{"compound": "orthorhombic ordered Ge₀.₁₂₅Si₀.₈₇₅O₂", "space_group": "No. 71", "method": "DFT-r2SCAN", "donor level depth EC − ED (hydrogenic model) [meV]": 86.3, "orbit radius of a donor electron in the hydrogenic model [Å]": 7.5, "static dielectric constant for point-charge screening": 11.0}